First-principles data

compound; space group; theory; result
MgSeO4; No. 63; r²SCAN; "mass density 3.83 g/cm³; energy relative to competing phases -70 meV per atom; cohesive energy E_c 4.17 eV per atom"
Ru47Re8Ca; No. 187; r²SCAN; "surface energy of the most stable facet and termination 1.20 J m-2; electron work function for the energetically most favorable surface orientation and termination 1.92 eV"